Calculated properties

Within ωB97X-D3(BJ), a ligand-transfer intermediate in the gas-phase reaction MoO2Br2 + AlH(CH3)2 → MoH(O)2Br + Al(CH3)2Br (S = 0, new bonds formed and old bonds not yet broken) is found to have a S − S(separated reactants) at 298 K and 1 bar of -171.3 J/(mol K), a Mo–Al bond length (additional bond between the reactants) of 3.13 angstrom, a bond order (Mayer) of the additional Mo···Al bonding interaction between the reactants of 0.18 and a Hirshfeld charge of the first reactant fragment of -0.03 e.

The reaction N (adatom) + Ge (top layer) → N (top layer) + Ge (adatom) (incorporation of an adatom) on clean germanium (001) surface with a 2×1 reconstruction (surface cell area 2.56 nm²) was studied in HSE06-D3(BJ)//r2SCAN+rVV10 (remark: not checked against measurements; includes a rearrangement of the surface), where its incorporation energy E_inc, negative for favourable incorporation equals -0.06 eV.

Within HSE06, body-centered cubic rubidium (at the r2SCAN equilibrium geometry) is found to have an average carrier speed at the Fermi level of 8.39 ×10⁵ m/s.

An O atom (bonded to 1 In, 1 Ga and 2 Zn at 1.84 to 2.39 Å) in a-InGaZnO (In:Ga:Zn = 2:2:1) (melt-quench model no. 4, without defects) was studied in LAK on r2SCAN geometries (remark: such values missed their lab check; a learned potential made the glass), where its ¹⁷O C_Q equals -2.90 MHz.